[HSE06] thallium cadmium chloride [Imma, orthorhombic], Br_Cl (site 2 of 2), substitution level 1/18: lattice constant a = 7.388 Å, lattice constant b = 10.25 Å, lattice constant c = 7.434 Å, mean distance from the doped site to its 2 nearest neighbours = 2.788 Å, change in volume per atom = 0.807 %
[optB88-vdW] Sc3Zn4Si2 [P31m, trigonal], In_Si, substitution level 1/6 (remark: doubtful: it includes the strain energy of another functional's geometry): substitution energy = 1.03 eV
[r2SCAN] hafnium silicate [I41/amd, tetragonal], (110) surface, 9.3-Å-thick slab: mean distance to the nearest neighbour = 1.711 Å, distance between the film's outermost nuclei = 8.825 Å, shortest distance between two atoms = 1.617 Å
[r2SCAN+rVV10] InAlCl6 [C2]: mean electron mass = 0.85 electron masses
[PBEsol] D019 Ti3Sn [P63/mmc, hexagonal], Pt_Sn, substitution level 1/6: density of states within about 0.4 eV of the Fermi level = 1.225 states/eV per atom
[r2SCAN] LiTcF6 [Fm-3m, cubic], neutral Li_Tc, 32-atom supercell: mean outward shift of the defect site's first shell of neighbours = 0.172 Å, largest shift of a host atom = 0.172 Å
[r2SCAN+D3(BJ)-ATM] RuRh3Al4 [Pmmm, orthorhombic], neutral V_Ru, 32-atom supercell: density of states within about 0.4 eV of the Fermi level = 0.241 states/eV per atom
[SOGGA] MgNi6Ga8 [R-3, rhombohedral], neutral Ni_i, 30-atom supercell, elemental reference states (remark: doubtful: it includes the strain energy of another functional's geometry): defect formation energy = -0.53 eV
[HSE06] MgRh4Zn2Ge [P4/mmm, tetragonal], neutral V_Ge, 32-atom supercell, elemental reference states (remark: doubtful: it includes the strain energy of another functional's geometry): defect formation energy = 4.65 eV
[r2SCAN+D3(BJ)] platinum disulfide [R-3m, rhombohedral], free-standing 2D crystal, layer count 3: hole mass (harmonic mean over directions) = 0.841 m_e
[PBEsol] Mg2IrAl3 [R-3m], neutral Ir vacancy, 24-atom cell, from the pure elements: defect formation energy = 2.35 eV
[DD-RSH-CAM] MgAl2Se4 [I-4, tetragonal]: computed widest gap near the Fermi level = 4.326 eV, computed gap between filled and empty levels = 4.326 eV
[r2SCAN] Co5Ga3Sn2 [P21/m, monoclinic], neutral Sn_i, 40-atom supercell (remark: doubtful: a missing or small moment may come from starting with too little spin, or none): density of states within about 0.4 eV of the Fermi level = 0.882 states/eV per atom
[r2SCAN] VPtGa [I4mm, tetragonal], (110) surface, 5.9-Å-thick slab: density of states within about 0.2 eV of the Fermi level = 0.662 states/eV per atom
[PBEsol] ordered ZnS0.8Se0.2 [I-4m2, tetragonal], (100) surface, 3.8-Å-thick slab: ionization potential = 5.85 eV
[PBEsol] LaTi2AlO6 [Pmc21], neutral O vacancy (site 3 of 4), 40-atom cell: density of states within about 0.4 eV of the Fermi level = 0.490 states/eV per atom